tetragonal KRb4F5 (I4/m) was studied in HSE06, where its formation energy from the elements equals -2.7 eV per atom.
Within r²SCAN+rVV10, monoclinic CrNbS5 (P2_1/m) is found to have a formation energy from the elements of -1.0 eV per atom.